DFT results

With r²SCAN, we obtain for Pu3CsO9 [Cmmm] a net spin moment of 0.0 μB/atom. With r²SCAN, we obtain for the 193Ir Mössbauer spectrum of Ir4Ti3Zr [P4/mmm] a QS(Ir) of 0.14 mm/s. Calculations on SnCdCu2Te2S2 [Fmm2] with HSE06 + spin-orbit coupling yield an intrinsic σ/τ at 300 K of 3.5e-05 ×10¹⁸ per Ω m s, an intrinsic σ/τ at 600 K of 0.018 ×10¹⁸ per Ω m s and an intrinsic σ/τ at 900 K of 0.20 ×10¹⁸ per Ω m s. With r2SCAN+rVV10 and r2SCAN, we obtain for barium trisulfide (BaS3) [P-42_1m] a polaron effective mass m*p (electron) of 1.0 m₀. Calculations on V on Bi's site in Bi6SeO12 [R-3] (in equilibrium with the phases into which the crystal would decompose) with r2SCAN with HSE06 band edges (remark: further charges may be stable) yield a defect formation energy with EF halfway between the VBM and CBM of 0.07 eV. With r²SCAN, we obtain for the 197Au Mössbauer spectrum of InAuPtSr [R3m] a QS(Au) of 2.71 mm/s, a main component Vzz of the EFG tensor at Au of 25.6 ×10²¹ V/m² and an EFG asymmetry (Au) of 0.00. Calculations on 1L-Bi2Te2Se/1L-ZrNBr with r2SCAN+rVV10 with HSE06 band edges yield a barrier height for electrons going from ZrNBr to Bi2Te2Se of -0.645 eV. Calculations on substitutional Sb on the Ge site (Sb_Ge) in Pb3GeO5 [P2_1] (in the growth environment that most promotes this defect) with r2SCAN with HSE06 band edges yield a defect formation energy with EF halfway between the VBM and CBM of 0.81 eV. Calculations on Co6Nb3Ta4 [R-3m] with r2SCAN + spin-orbit coupling yield a magnetic anisotropy constant K of 1.22 MJ/m³ and an E_MAE of 0.24 meV per magnetic atom. With r2SCAN with HSE06 band edges, we obtain for an As vacancy defect (v_As) in barium arsenate (Ba3(AsO4)2) [R-3m] a transition level ε(+1/+2) measured from the VBM of 2.11 eV and a transition level ε(+1/+2) measured down from the CBM of 4.17 eV. Calculations on 6H-perovskite Ir2TiBa3O9 with r²SCAN yield a main component Vzz of the EFG tensor at Ir of 8.69 ×10²¹ V/m² and an EFG asymmetry (Ir) of 0.00. With r²SCAN, we obtain for a neutral In vacancy defect (v_In) in 3R-copper indium oxide (In-rich regime) (remark: ends as Cu on In's site, 4.8 Å from a vacancy of Cu) an E_f of 4.2 eV.